DFT results

formula, space group, method, result
Na1 Nd1 O12 P4, P21/c, r2SCAN, elastic modulus c46 -2.5 GPa
BaFeIrAs2, I-4m2, r2SCAN, E_f -0.68 eV/atom
Cs3Mg2PuBr9, P-3m1, r2SCAN+rVV10, total magnetic moment per atom 0.40 μB per atom
Zr2WMn3, R-3m, r2SCAN, Zr-projected spin moment magnitude from a calculation with spin-orbit coupling 0.59 Bohr magnetons; W-projected spin moment magnitude from a calculation with spin-orbit coupling 0.56 Bohr magnetons; Mn-projected spin moment magnitude from a calculation with spin-orbit coupling 2.29 Bohr magnetons; total spin mag. moment incl. SO coupling 4.07 μB per formula unit